Calculated properties

Mn₆IrPt (P6̄m2) by DFT-PBE => bulk modulus 281 GPa